Computed values

Compound & Symmetry & System & Functional & Result \\
\hline
BaRh2In & No. 166 & (10-10) slab, 5.3 Å film & DFT-LDA & surface energy 1.01 J/m2 \\
Sc3ZrCo8 & R3m & - & DFT (PBEsol) & density of states within about 0.4 eV of the Fermi level 1.284 states/eV per atom \\